At the PBEsol + Landauer transport level, the Ta-on-Al substitutional defect at a CsCl-type RuAl Σ5 (310)[001] symmetric tilt CSL boundary (segregant areal density 3.55 nm^-2) (remark: the same calculation in r2SCAN missed its lab check on pure metals' clean boundaries; the solute hardly binds there; the solute's site lies off the boundary plane; may not be converged) shows an increase in resistance-area product over the clean boundary of 0.15 fΩ m², a specific resistance of 2.39 fΩ m², a mean reflection coefficient for electrons of 75.8 % and a Landauer conductance per unit cross-sectional area of 0.3171 ×10¹⁵ S/m².
At the PBEsol + Landauer transport level, O at the (11-23)[1-100] symmetric tilt grain boundary in hcp Ru (interstitial, 3.63 solute atoms per nm²) (remark: the same calculation in r2SCAN missed its lab check on pure metals' clean boundaries; may not be converged) shows an increase in resistance-area product over the clean boundary of 0.039 fΩ m², a specific resistance of 0.686 fΩ m², a mean reflection coefficient for electrons of 54.3 % and a Landauer conductance per unit cross-sectional area of 0.7910 ×10¹⁵ S/m².
At the r²SCAN + Landauer transport level, tungsten at a Σ7 (321)[-111] symmetrical tilt grain boundary in body-centered cubic molybdenum (Mo-site substitution, solute areal density 1.08 nm⁻²) (remark: this method missed its lab check on pure metals' clean boundaries; the solute hardly binds there; the solute's site lies off the boundary plane; may not be converged) shows an increase in resistance-area product over the clean boundary of 0.013 fΩ m², a specific resistance of 0.779 fΩ m², a mean reflection coefficient for electrons of 48.1 % and a Landauer conductance per unit cross-sectional area of 0.6179 ×10¹⁵ S/m².
At the LAK + Landauer transport level, Mg at the Σ5 (210)[001] symmetric tilt grain boundary in fcc Rh (substituting for Rh, 6.19 solute atoms per nm²) (remark: the same calculation in r2SCAN missed its lab check on pure metals' clean boundaries; may not be converged) shows an increase in resistance-area product over the clean boundary of 0.295 fΩ m², a specific resistance of 0.596 fΩ m², a mean reflection coefficient for electrons of 58.6 % and a Landauer conductance per unit cross-sectional area of 0.9827 ×10¹⁵ S/m².
At the LAK + Landauer transport level, N at the Σ3 (112)[1-10] symmetric tilt grain boundary in fcc Cu (interstitial, 1.6 solute atoms per nm²) (remark: the same calculation in r2SCAN missed its lab check on pure metals' clean boundaries; may not be converged) shows an increase in resistance-area product over the clean boundary of 0.262 fΩ m², a specific resistance of 0.371 fΩ m², a mean reflection coefficient for electrons of 29.4 % and a Landauer conductance per unit cross-sectional area of 0.7931 ×10¹⁵ S/m².
According to PBEsol + Landauer transport, interstitial H at the Σ3 (112)[1-10] symmetric tilt grain boundary in CsCl-type NiAl (1.24 solute atoms per nm²) (remark: the same calculation in r2SCAN missed its lab check on pure metals' clean boundaries) has an increase in resistance-area product over the clean boundary of 0.010 fΩ m², a specific resistance of 0.290 fΩ m², a mean reflection coefficient for electrons of 23.4 % and a Landauer conductance per unit cross-sectional area of 0.8055 ×10¹⁵ S/m².
At the PBEsol + Landauer transport level, interstitial C at the (111) twin boundary in MnP-type NiSi (2.63 solute atoms per nm²) (remark: the same calculation in r2SCAN missed its lab check on pure metals' clean boundaries; the functionals differ widely on the added resistance; may not be converged) shows an increase in resistance-area product over the clean boundary of -0.040 fΩ m², a specific resistance of 1.43 fΩ m², a mean reflection coefficient for electrons of 47.0 % and a Landauer conductance per unit cross-sectional area of 0.3293 ×10¹⁵ S/m².
At the PBEsol + SOC + Landauer transport level, aluminum impurity at the Σ5 (210)[001] symmetric tilt boundary in fcc iridium (Ir-site substitution, solute areal density 3.03 nm⁻²) (remark: the same calculation in r2SCAN missed its lab check on pure metals' clean boundaries; may not be converged) shows an increase in resistance-area product over the clean boundary of 0.292 fΩ m², a specific resistance of 0.788 fΩ m², a mean reflection coefficient for electrons of 60.7 % and a Landauer conductance per unit cross-sectional area of 0.7698 ×10¹⁵ S/m².
At the r²SCAN + Landauer transport level, Al substituting for Sc at the Σ3 (112)[1-10] symmetric tilt grain boundary in L12 Al3Sc (segregant areal density 0.61 nm^-2) (remark: this method missed its lab check on pure metals' clean boundaries; may not be converged) shows an increase in resistance-area product over the clean boundary of 0.050 fΩ m², a specific resistance of 1.82 fΩ m², a mean reflection coefficient for electrons of 50.6 % and a Landauer conductance per unit cross-sectional area of 0.2776 ×10¹⁵ S/m².